Computed values

formula  functional  remark  result
monolayer MoSe2 on ZrC(100)  r²SCAN+rVV10 with HSE06 band edges  this method failed a lab check: a barrier's change between two contacts, against spectra  electron barrier 0.337 eV; hole barrier 1.468 eV
film of TaAs(101) (I41md) on InSb(110) (F-43m)  r²SCAN+rVV10 with HSE06 band edges  this method failed a lab check: a barrier's change between two metals on one substrate  electron barrier -0.12 eV; hole barrier 0.21 eV
a-HfTiO4 on GaP  r²SCAN with hybrid band edges  a learned potential made the glass; this method failed its lab check  electron barrier 0.524 eV; hole barrier 2.368 eV
amorphous Sc0.8Ba0.2O1.4 on 4H-SiC  r²SCAN with hybrid band edges  a learned potential made the glass; this method failed a lab check: barrier for electrons  electron barrier 0.552 eV
film of Ti2O(0001) (P-3m1) on C(111) (Fd-3m)  r²SCAN+rVV10 with HSE06 band edges  this method failed a lab check: a barrier's change between two metals on one substrate  electron barrier 4.17 eV; hole barrier 1.14 eV
W(110) in contact with X2 oxyorthosilicate-structured Y2SiO5(−111)  r²SCAN+rVV10 with HSE06 band edges  -  electron barrier 2.22 eV
Ge(111) covered by HfGe  r²SCAN with HSE06 band edges  -  electron barrier 0.10 eV; hole barrier 0.55 eV
film of Ti3AlC(100) (Pm-3m) on BaWO4(001) (I41/a)  r²SCAN+rVV10 with HSE06 band edges  this method failed a lab check: a barrier's change between two metals on one substrate  electron barrier 0.93 eV; hole barrier 5.29 eV
P63/mmc NbSe2(0001) on I41/a HfGeO4(112)  r²SCAN+rVV10 with HSE06 band edges  this method failed a lab check: a barrier's change between two metals on one substrate  electron barrier 4.02 eV; hole barrier 2.23 eV
Rh(111) in contact with BaO-terminated cubic perovskite-structured BaSnO3(001)  r²SCAN+rVV10 with HSE06 band edges  -  electron barrier 0.19 eV
TiC on 3C-SiC(110)  r²SCAN with HSE06 band edges  this method failed its lab check  electron barrier 0.87 eV; hole barrier 1.35 eV
film of Cu2SnTe3(010) (Imm2) on ZrSiO4(100) (I41/amd)  r²SCAN+rVV10 with HSE06 band edges  this method failed a lab check: a barrier's change between two metals on one substrate  electron barrier 2.29 eV; hole barrier 4.20 eV
Ta2Ni on β-Ga2O3(001)  r²SCAN with HSE06 band edges  this method failed its lab check  electron barrier -0.05 eV; hole barrier 4.24 eV
a-P0.7Hf0.3O2.35 on 4H-SiC  r²SCAN with hybrid band edges  a learned potential made the glass; this method failed a lab check: barrier for electrons  electron barrier 3.661 eV
film of Ti2GaC(0001) (P63/mmc) on AlGaAs2(112) (P-4m2) [zincblende (110)]  r²SCAN+rVV10 with HSE06 band edges  this method failed a lab check: a barrier's change between two metals on one substrate  electron barrier 0.71 eV; hole barrier 1.04 eV
film of Ru(10-10) (P63/mmc) on Bi2TeO5(100) (Aem2)  r²SCAN+rVV10 with HSE06 band edges  this method failed a lab check: a barrier's change between two metals on one substrate  electron barrier 0.92 eV; hole barrier 2.17 eV
film of MnAl(001) (P4/mmm) on CdS(100) (F-43m)  r²SCAN+rVV10 with HSE06 band edges  this method failed a lab check: a barrier's change between two metals on one substrate  electron barrier 0.70 eV; hole barrier 1.41 eV
Si(001) covered by Sc3Si5, with S segregation  r²SCAN with HSE06 band edges  this method failed its lab check  electron barrier 0.07 eV; hole barrier 1.05 eV
film of MnPt(110) (P4/mmm) on La2Zr2O7(110) (Fd-3m)  r²SCAN+rVV10 with HSE06 band edges  this method failed a lab check: a barrier's change between two metals on one substrate  electron barrier 1.96 eV; hole barrier 3.59 eV
Pm-3m ThTe(110) on F-43m GaN(110)  r²SCAN+rVV10 with HSE06 band edges  this method failed a lab check: a barrier's change between two metals on one substrate  electron barrier 0.44 eV; hole barrier 2.57 eV
Pt(001) in contact with zabuyelite-structured Li2CO3(001)  r²SCAN+rVV10 with HSE06 band edges  -  electron barrier 4.85 eV
film of MoSi2(101) (I4/mmm) on CdSe(110) (F-43m)  r²SCAN+rVV10 with HSE06 band edges  this method failed a lab check: a barrier's change between two metals on one substrate  electron barrier -0.37 eV; hole barrier 1.76 eV
film of BaAg2(011) (Imma) on CdS(110) (F-43m)  r²SCAN+rVV10 with HSE06 band edges  this method failed a lab check: a barrier's change between two metals on one substrate  electron barrier 0.35 eV; hole barrier 1.76 eV
film of Co2FeSi(100) (Fm-3m) on NaMgAs(001) (P4/nmm)  r²SCAN+rVV10 with HSE06 band edges  this method failed a lab check: a barrier's change between two metals on one substrate  electron barrier 0.34 eV; hole barrier 1.42 eV